AuCl3 in P2_1/c, No. 14, biaxially strained by +2.25% in the (001) plane, cell otherwise fixed / PET-MAD-S 1.6+D3(BJ) (machine-learned potential) / energy relative to the unstrained cell 2.197 meV/atom / mean in-plane stress, positive in tension 0.554 GPa
CGe4Si4Sn in Cm, No. 8, biaxially strained by +2.25% in the (100) plane, cell otherwise fixed / GFN1-xTB (tight binding) / energy relative to the unstrained cell 11.76 meV/atom / mean in-plane stress, positive in tension 3.842 GPa